Computed values

DFT-r2SCAN run on Hf4CO [P21/c] finished: bulk modulus = 181 GPa